First-principles data

interstitial O at the (10-12) twin boundary in TaN with the WC structure, solute concentration at the boundary of 1 atom/0.69 nm²; RPBE (remark: not checked against measurements); Rice-Wang change in the work of separation per solute atom (negative if embrittling) (solute left where the cleavage finds it): -2.16 eV
O at the Σ3 (111)[1-10] symmetric tilt grain boundary in fcc Cu, one solute atom per 0.66 nm²; PBEsol (remark: only its sign in r2SCAN was checked against measurements); Rice-Wang change in the work of separation per solute atom (negative if embrittling) (solute at its most stable site on either fracture surface): -1.93 eV
interstitial C at the coincidence interface of Al-terminated θ-CuAl2(001) with two sheets of graphene, 1.08 nm² per solute atom, 3:20 coincidence of surface unit cells, 15° in-plane rotation, strain in graphene of 3.5% and -0.4%; r2SCAN+rVV10 (remark: the same calculation in r2SCAN missed its lab check; an idealized interface, with no sites tried inside the graphene; may not be fully relaxed); Rice-Wang change in the work of separation per solute atom (negative if embrittling) (solute on the CuAl2 fracture surface): -0.07 eV; change in the work of separation per area (solute on the CuAl2 fracture surface): -0.01 J/m²
manganese solute at the Σ11[1-10](113) symmetrical tilt grain boundary in face-centered cubic rhodium, solute concentration at the boundary of 1 atom/0.84 nm²; RPBE (remark: only its sign in r2SCAN was checked against measurements); Rice-Wang change in the work of separation per solute atom (negative if embrittling) (solute at its most stable site on either fracture surface): -0.06 eV
N interstitial at the coincidence-lattice interface between Al3Sc(111) and Ti-terminated TiN(111), 1 solute per 0.87 nm², 1:4 surface unit cell match, twist angle 0°, TiN strain -3.4% and -3.4%; PBEsol (remark: the same calculation in r2SCAN missed its lab check; an idealized interface, with no sites tried inside the TiN; the conductor would break within itself first); Rice-Wang change in the work of separation per solute atom (negative if embrittling) (solute on the TiN fracture surface): -0.79 eV
In at the Σ5 (210)[001] symmetric tilt grain boundary in bcc Mo, one solute atom per 0.89 nm²; PBEsol (remark: only its sign in r2SCAN was checked against measurements); Rice-Wang change in the work of separation per solute atom (negative if embrittling) (solute at its most stable site on either fracture surface): -1.85 eV
C dopant at the coincidence-site-lattice interface between Ru(0001) and two stacked graphene sheets, 0.82 nm² per solute atom, 13:16 coincidence of surface unit cells, 13.9° in-plane rotation, strain in graphene of -1% and -1%; rev-vdW-DF2 (remark: the same calculation in r2SCAN missed its lab check; an idealized interface, with no sites tried inside the graphene); Rice-Wang change in the work of separation per solute atom (negative if embrittling) (solute on the Ru fracture surface): -1.33 eV
Mn at the Σ9 (114)[1-10] symmetric tilt grain boundary in fcc Ir, one solute atom per 1.25 nm²; RPBE (remark: only its sign in r2SCAN was checked against measurements; the parted cell's thin grains changed as it relaxed); Rice-Wang change in the work of separation per solute atom (negative if embrittling) (solute left where the cleavage finds it): 0.20 eV
Cu solute at the Σ13 (31-40)/[0001] symmetrical tilt grain boundary of hcp Ru, solute concentration at the boundary of 1 atom/0.83 nm²; r²SCAN (remark: only its sign was checked against measurements; the host has moments that may be an artifact); Rice-Wang change in the work of separation per solute atom (negative if embrittling) (solute left where the cleavage finds it): -0.62 eV; change in the work of separation per area (solute left where the cleavage finds it): -0.12 J/m²
S substituting for Si at the coincidence interface of C54 TiSi2(001) with Ta-terminated WC-type TaN(0001), 1 solute per 1.38 nm², 7:19 surface-cell coincidence, twist 4.2°, TaN strain -1.2% and -1.8%, axes set so that a < b < c; r²SCAN (remark: this method missed its lab check; an idealized interface, with no sites tried inside the TaN; the host has moments that may be an artifact; the conductor would break within itself first); Rice-Wang change in the work of separation per solute atom (negative if embrittling) (solute on the TaN fracture surface): -1.89 eV; change in the work of separation per area (solute on the TaN fracture surface): -0.22 J/m²
interstitial C at the metastable form of the coincidence interface of NiAl(110) with N-terminated wurtzite AlN(000-1), 1 solute per 0.93 nm², 8:11 surface unit cell match, twist angle 12.4°, AlN strain 3.7% and -2.7%; r²SCAN (remark: this method missed its lab check; an idealized interface, with no sites tried inside the AlN; the clean interface may be only metastable; the conductor would break within itself first; the fracture surfaces are metastable); Rice-Wang change in the work of separation per solute atom (negative if embrittling) (solute on the NiAl fracture surface): -0.03 eV; change in the work of separation per area (solute on the NiAl fracture surface): -0.01 J/m²
Sc-site Cl at the [001] symmetric tilt Σ5 (310) boundary in the L1₂ intermetallic Al3Sc, solute concentration at the boundary of 1 atom/1.06 nm²; PBEsol (remark: not checked against measurements); Rice-Wang change in the work of separation per solute atom (negative if embrittling) (solute at its most stable site on either fracture surface): -2.77 eV